Computed values

K₂PdNiH₆ (P3̄m1), (112̄0) surface plane, 5.6 Å film by DFT-HSE06 => electron affinity (EA) 1.6 eV
SrOs2O6 (P-31m), (10-11) surface, 6.8 Å film by HISS+SOC => electron affinity (EA) 4.0 eV